Simulation summary

MgCdSnS3 (space group P3m1), +1% biaxial strain parallel to (11-20); LDA; calculated direct band gap: 1.069 eV
zincblende cadmium sulfide, under uniaxial strain of -1% in the [001] direction; HSE; calculated direct band gap: 1.881 eV [expt.: unstrained CdS (sphalerite, F-43m): band gap 2.42 eV (298 K)]